DFT results

compound & symmetry & system & functional & remark & spin-up minus spin-down electron count in the atom's Voronoi cell [electrons] \\
\hline
HfO2 & Pca21 & Zr on Hf's site next to interstitial O, charge +1, spin 1/2, about C1 symmetry, nucleus: Hf with 7 O at 2.03 to 2.25 Å, 4.56 Å from the atom with the most spin & r²SCAN on HSE06 geometries & this charge is never the stable one; the electron may be partly the host's own & 0.002 \\
3C-SiC & F-43m, cubic & Fe-on-Si substitution, 3C polytype, charge +2, spin 1, about Td symmetry, nucleus: C with 4 Si at 1.87 to 1.90 Å, 3.62 Å from the atom with the most spin, mean of 12 alike & r²SCAN on HSE06 geometries & may be spin-contaminated & 0.001 \\